DFT results

compound	system	theory	remark	peak cross-section of the O K-edge absorption (1st of 2 peaks) [Mb]	peak cross-section of the O K-edge absorption (2nd of 2 peaks) [Mb]
low-density a-InGaZnO4 model with ρ = 5.53 g·cm⁻³	O atom (neighbours Ga at 1.84 Å (which has 4 O), In at 2.16 Å (6 O), Zn at 2.19 Å (5 O), In at 2.32 Å (6 O)), defect-free, quenched sample 2, 1 eV broadening, energy scale calibrated to ZnO's measured peak	r2SCAN with half a core hole	not checked against measurements; a learned potential made the glass	1.04	1.20